Calculated properties

Within PBEsol, a vanadium-for-Zr substitution in Ba<sub>2</sub>HfZrO<sub>6</sub> [Fm-3m] (25% V) is found to have a total spin moment per cell of 1 μB and a maximum spin magnetic moment on a single atom of 1.040 μB.